Calculated properties

We ran SevenNet-l3i5 (machine-learned potential) on monoclinic ordered Cd0.5Hg0.25Zn0.25Te0.25Se0.5S0.25 (Pm) and found that its formation energy is -0.49 eV per atom. When orthorhombic GaAlSc (Cmcm) is calculated with r2SCAN-L, the formation energy is -0.52 eV per atom. When orthorhombic ordered Sn0.5Ge0.1Si0.4 (Imm2) is calculated with AM05, the formation energy is 0.12 eV per atom. When Hf2PtS4Se2 (P3m1) is calculated with PET-OMat-S+D3(BJ) (machine-learned potential), the formation energy is -1.21 eV per atom.